Within a learned potential, quasi-harmonic to first order, on a structure that the potential relaxed and DFT didn't, ordered BeTe₀.₅Se₀.₅ (space group #122) is found to have a mean linear thermal expansion at 300 K by a learned potential of 7.2 10⁻⁶/K, a mean linear thermal expansion from 300 to 1000 K by a learned potential of 8.9 10⁻⁶/K, a mean Grüneisen parameter at 300 K by a learned potential of 0.91, a thermal pressure coefficient at 300 K by a learned potential of 1.55 MPa/K, a thermal expansion along a at 300 K by a learned potential of 7.1 10⁻⁶/K and a thermal expansion along b at 300 K by a learned potential of 7.1 10⁻⁶/K. MnPt₄ (space group #65) was studied in r²SCAN, where its shear modulus equals 88 GPa and its Young's modulus equals 236 GPa. Within AFQMC on cohesion (with the RPA's size correction), dolomite-type B₂O₆SnSr is found to have a cohesive energy by AFQMC of 6.029 eV per atom and a share of the cohesive energy that comes from correlation of 31 %. A (110)-oriented surface of Ni₂PRh (space group #82) was studied in r²SCAN, where its surface energy equals 1.61 J/m2. Within HSE, MgMnO₆Ti₂ (space group #146) is found to have a formation energy of -2.92 eV/atom. Within HSE, CdCu₂S₂SiTe₂ (space group #5) is found to have a calculated band gap of 1.66 eV. Within r²SCAN, CuFeLa₂O₆ (space group #148) is found to have a largest atomic moment of 3.48 μB, a magnetisation of 0.30 T and a lead of parallel spins over the best other order of 120 meV per magnetic atom. Within r²SCAN, a (0001)-oriented surface of Mn₃Pt (space group #194) is found to have a work function of 4.54 eV. Within r2SCAN+U, LiNi₂O₄ (space group #74) is found to have a largest atomic moment of 0.95 μB, a magnetisation of 0.18 T and a lead of parallel spins over the best other order of 3 meV per magnetic atom. The (30-31) surface of ThFe4Co (space group P-6m2) was studied in r²SCAN, where its surface energy equals 2.04 J/m2. Within r2SCAN+rVV10, delafossite CuGaO₂ is found to have a formation energy of -1.55 eV/atom. Within HSE, AsCdCs (space group #129) is found to have a calculated band gap of 0.80 eV. Within r²SCAN, RhAs2 (space group P21/c) is found to have a shear modulus of 92 GPa and a Young's modulus of 228 GPa. C₂CaCo (space group #38) was studied in r²SCAN, where its formation energy equals -0.12 eV/atom. BaCaZr2O6 (space group Imm2) was studied in r²SCAN, where its volume equals 14.0 Å³/atom. CoFe₄Si (space group #123) was studied in PBEsol+DMFT at 600 K with a fixed double counting, paramagnetic, where its paramagnet's gap by DMFT equals 0.0 eV, its largest instantaneous local moment along one axis by DMFT equals 2.64 μB and its paramagnet's largest lasting local moment along one axis by DMFT equals 2.35 μB. AlTiNbO6 (space group P42nm) was studied in r²SCAN, where its formation energy equals -3.15 eV/atom. Within r2SCAN+rVV10, O₃Sn₂ (space group #148) is found to have a shear modulus of 24 GPa and a Young's modulus of 59 GPa. N₄Ti₆Zn (space group #194) was studied in r²SCAN (remark: the magnetic order is undecided), where its net magnetic moment equals 0.05 μB/atom. ordered Mg₀.₇₅Hg₀.₂₅Te (space group #121) was studied in r²SCAN, where its shear modulus equals 14 GPa and its Young's modulus equals 36 GPa. ErNbSi (space group #129) was studied in r2SCAN+DMFT at 600 K with a fixed double counting, paramagnetic (remark: 4f levels left out; 4f moments left out), where its paramagnet's gap by DMFT equals 0.0 eV, its mass enhancement by DMFT equals 1.03, its electronic heat capacity coefficient γ by DMFT, per formula unit equals 9.0 mJ/(mol K²), its largest instantaneous local moment along one axis by DMFT equals 1.71 μB and its paramagnet's largest lasting local moment along one axis by DMFT equals 0.07 μB. rocksalt SSr was studied in r2SCAN+rVV10, where its net magnetic moment equals 0.00 μB/atom. Within PBEsol+DMFT at 600 K, paramagnetic, BaSrMo2O6 (space group Fm-3m) is found to have a mass enhancement by DMFT of 1.62, an electronic heat capacity coefficient γ by DMFT, per formula unit of 16.2 mJ/(mol K²), a largest instantaneous local moment along one axis by DMFT of 1.80 μB, a paramagnet's largest lasting local moment along one axis by DMFT of 0.59 μB and a paramagnet's gap by DMFT of 0.0 eV. A (132)-oriented surface of ordered CdTe₀.₈Se₀.₂ (space group #82) was studied in r2SCAN+rVV10, where its surface energy equals 0.39 J/m2. Within r²SCAN, Te₄Zr₃ (space group #65) is found to have a density of 6.71 g/cm³, an energy above competing phases of 148 meV/atom, a cohesive energy of 4.67 eV/atom and a states at Fermi level of 0.68 per eV per atom. As₂Ni₂SrZr (space group #164) was studied in r2SCAN+rVV10, where its volume equals 18.3 Å³/atom. Within r²SCAN, a (010)-oriented surface of CuPd₂Pt (space group #65) is found to have a surface energy of 1.91 J/m2. Within PBEsol+DMFT at 600 K with a fixed double counting, paramagnetic, V5Se8 (space group C2/m) (double counting: fixed, bands: pbesol, kelvin: 600) is found to have a paramagnet's gap by DMFT of 0.0 eV, a lasting local moment by DMFT of 2.19 μB and an instantaneous local moment by DMFT of 2.567 μB. The (113) surface of Ni4Au2Si7 (space group C2/m) (no spin) was studied in r²SCAN, where its work function equals 4.90 eV. Within r2SCAN+U, cavoite (CaO₇V₃) (remark: the magnetic order is undecided) is found to have a net magnetic moment of 0.00 μB/atom. Within r²SCAN, CuO₂Rb (space group #63) is found to have a net magnetic moment of 0.00 μB/atom. Within r2SCAN, Reuss's bound at 300 K, MoZn₇ (space group #225) is found to have a Reuss bulk modulus at 300 K by r2SCAN of 110.7 GPa.